underdense amorphous InGaZnO4 of density 4.75 g/cm³, Ga atom (bonded to 4 O at 1.82 to 1.97 Å), defect-free, quenched sample 1 by LAK on r2SCAN geometries (remark: such values missed their lab check; a learned potential made the glass) => nuclear quadrupole coupling constant C_Q of ⁷¹Ga 19.2 MHz
amorphous In-Ga-Zn oxide (In:Ga:Zn = 1:2:1), Ga atom (bonded to 5 O; 3.58 Å from the defect) at an O vacancy holding two H (charge +2; as one H on metal and a hydroxyl; the missing O was bonded to 1 Ga and 3 Zn; nearest metals Zn at 1.8 Å, Zn at 1.9 Å, Zn at 2.1 Å, Ga at 2.4 Å and In at 3.4 Å) by LAK on r2SCAN geometries (remark: such values missed their lab check; a learned potential made the glass) => nuclear quadrupole coupling constant C_Q of ⁷¹Ga 11.5 MHz
Ga2O3 in the amorphous phase, Ga atom (bonded to 4 O; to 5 O without the defect; 3.69 Å from the defect) at an O vacancy (charge +2; the missing O was bonded to 3 Ga; nearest metals Ga at 2.4 Å, Ga at 2.4 Å, Ga at 3.0 Å, Ga at 3.2 Å and Ga at 3.5 Å) by r²SCAN (remark: such values missed their lab check; a learned potential made the glass; includes a lasting rearrangement of the glass) => nuclear quadrupole coupling constant C_Q of ⁷¹Ga -20.7 MHz, quadrupolar asymmetry 0.89
amorphous oxide of Ga and Zn in the atomic ratio 1:1, Ga atom (bonded to 4 O at 1.78 to 1.90 Å), defect-free, quenched sample 1 by HSE06 on r2SCAN geometries (remark: such values missed their lab check; a learned potential made the glass) => nuclear quadrupole coupling constant C_Q of ⁷¹Ga -23.7 MHz
a-InGaZnO (In:Ga:Zn = 5:1:6), Ga atom (bonded to 4 O; to 5 O without the defect; 2.05 Å from the defect) at an O vacancy (charge +2; the missing O was bonded to 1 In, 1 Ga and 2 Zn; nearest metals Zn at 2.0 Å, Ga at 2.1 Å, In at 2.3 Å, Zn at 2.8 Å and Zn at 3.0 Å) by HSE06 on r2SCAN geometries (remark: such values missed their lab check; a learned potential made the glass) => nuclear quadrupole coupling constant C_Q of ⁷¹Ga 28.0 MHz
amorphous oxide of Ga and Zn in the atomic ratio 5:1, Ga atom (bonded to 5 O; 3.56 Å from the defect) at an O vacancy holding one H (charge -1; as H on metal; the missing O was bonded to 2 Ga and 1 Zn; nearest metals Ga at 1.2 Å, Ga at 1.8 Å, Zn at 2.5 Å, Ga at 3.3 Å and Ga at 3.3 Å) by HSE06 on r2SCAN geometries (remark: such values missed their lab check; a learned potential made the glass; metals trap two of the electrons, and in HSE06 such forms are almost never as stable as charge +1; the sign means little, as η is near 1) => nuclear quadrupole coupling constant C_Q of ⁷¹Ga -15.4 MHz
amorphous In-Ga-Zn oxide (In:Ga:Zn = 1:4:1), Ga atom (neighbours O at 1.93, 1.95, 1.98 and 2.02 Å; H at 1.56 Å; nearest metal Ga at 3.01 Å; 1.56 Å from the defect) at interstitial H (charge -1; as H on metal; nearest metals Ga at 1.6 Å, Zn at 2.5 Å, Ga at 2.7 Å, In at 2.9 Å and In at 3.3 Å) by LAK on r2SCAN geometries (remark: such values missed their lab check; a learned potential made the glass; usually not the lowest form at this charge) => nuclear quadrupole coupling constant C_Q of ⁷¹Ga -22.9 MHz, quadrupolar asymmetry 0.56
a-InGaZnO (In:Ga:Zn = 3:2:1), Ga atom (bonded to 4 O; 3.03 Å from the defect) at an O vacancy (charge 0; the missing O was bonded to 2 In and 1 Ga; nearest metals In at 1.8 Å, In at 2.3 Å, Ga at 2.6 Å, Ga at 3.0 Å and Ga at 3.3 Å) by LAK on r2SCAN geometries (remark: such values missed their lab check; a learned potential made the glass; it may ionize in a larger cell) => nuclear quadrupole coupling constant C_Q of ⁷¹Ga -10.3 MHz
a-InGaZnO (In:Ga:Zn = 2:2:1), Ga atom (bonded to 5 O at 1.86 to 2.13 Å) (the higher in coupling of 2 such), defect-free, quenched sample 5 by r2SCAN with semicore states (remark: such values missed their lab check; a learned potential made the glass) => nuclear quadrupole coupling constant C_Q of ⁷¹Ga 12.5 MHz
amorphous In-Ga-Zn oxide (In:Ga:Zn = 1:3:2), Ga atom (bonded to 4 O at 1.83 to 1.90 Å) (the higher in coupling of 2 such), defect-free, quenched sample 1 by LAK on r2SCAN geometries (remark: such values missed their lab check; a learned potential made the glass) => nuclear quadrupole coupling constant C_Q of ⁷¹Ga 14.3 MHz
amorphous oxide of In and Ga in the atomic ratio 1:2, Ga atom (bonded to 5 O; 2.08 Å from the defect) at an O vacancy holding one H (charge +1; as H on metal; the missing O was bonded to 1 In and 3 Ga; nearest metals Ga at 2.1 Å, Ga at 2.1 Å, In at 2.2 Å, Ga at 2.4 Å and Ga at 3.2 Å) by HSE06 on r2SCAN geometries (remark: such values missed their lab check; a learned potential made the glass) => nuclear quadrupole coupling constant C_Q of ⁷¹Ga 13.6 MHz
amorphous Ga-Zn oxide (Ga:Zn = 2:1), Ga atom (bonded to 4 O at 1.79 to 1.89 Å), defect-free, quenched sample 2 by HSE06 on r2SCAN geometries (remark: such values missed their lab check; a learned potential made the glass) => nuclear quadrupole coupling constant C_Q of ⁷¹Ga 16.9 MHz
amorphous oxide of Ga and Zn in the atomic ratio 1:2, Ga atom (bonded to 4 O at 1.80 to 1.87 Å) (the 3rd highest in coupling of 3 such), defect-free, quenched sample 2 by LAK on r2SCAN geometries (remark: such values missed their lab check; a learned potential made the glass) => nuclear quadrupole coupling constant C_Q of ⁷¹Ga -17.6 MHz
amorphous In-Ga-Zn oxide (In:Ga:Zn = 4:2:3), Ga atom (bonded to 5 O; 3.43 Å from the defect) at an O vacancy holding one H (charge +1; as H on metal; the missing O was bonded to 3 In and 1 Zn; nearest metals In at 2.1 Å, In at 2.3 Å, Zn at 2.3 Å, In at 2.4 Å and Zn at 3.2 Å) by HSE06 on r2SCAN geometries (remark: such values missed their lab check; a learned potential made the glass) => nuclear quadrupole coupling constant C_Q of ⁷¹Ga 12.7 MHz
amorphous oxide of In and Ga in the atomic ratio 1:5, Ga atom (bonded to 4 O at 1.80 to 1.89 Å), defect-free, quenched sample 1 by HSE06 on r2SCAN geometries (remark: such values missed their lab check; a learned potential made the glass) => nuclear quadrupole coupling constant C_Q of ⁷¹Ga 20.8 MHz